Simulation summary

La2RhIn4Ge2 (I4/mmm) was studied in HSE06, where its calculated band gap equals 0.00 eV.
MgZn3S2Se2 (No. 160) was studied in M08-HX, where its calculated band gap equals 5.02 eV.
Within r2SCAN, BaSrHfS4 (No. 65) (-0.5% (001) biaxial strain) is found to have a calculated band gap of 1.03 eV.
MoRh6Sn (P4/mmm) (-2% biaxial strain in the (001) plane) was studied in PBEsol+DMFT, where its calculated band gap equals 0.00 eV.
Within LDA, Ca3W2O7 (No. 139) is found to have a calculated band gap of 0.00 eV.
Pd5Cu (No. 123) was studied in r2SCAN, where its calculated band gap equals 0.00 eV.
Within HSE06, Ir3Rh3Pt2Al8 (No. 12) is found to have a calculated band gap of 0.00 eV.
Within GW (G₀W₀@r2SCAN), ZrSnPt2Se8 (No. 1) (ε_biax = +2% in the (001) plane, all other strains zero) is found to have a calculated band gap of 1.24 eV.
Hf2TiPd4P4 (No. 6) (-2.25% uniaxial strain parallel to [001]) was studied in HSE06, where its calculated band gap equals 0.00 eV.
CuInSbO4 (No. 74) was studied in PBEsol+D3(BJ), where its calculated band gap equals 0.00 eV.
MnFeGe (No. 194) (at 9 gigapascals) was studied in PBEsol+DMFT, where its calculated band gap equals 0.00 eV.
Within HSE06+D3(BJ), Ta2Mo2S7Te (P3m1) (-1% uniaxial strain along [1-100]) is found to have a calculated band gap of 0.00 eV.